Calculated properties

## CsTiO6I (space group P312), -2% biaxial strain in the (0001) plane
PBEsol+DMFT results
maximum long-time d-shell magnetic moment in the paramagnetic phase: 0.000 μ_B
largest instantaneous d-electron local moment: 1.153 μ_B